Calculations on ordered NiGe0.5Si0.5 (Pmc21) with BLYP yield a density of states within about 0.2 eV of the Fermi energy of 0.283 states/eV per atom.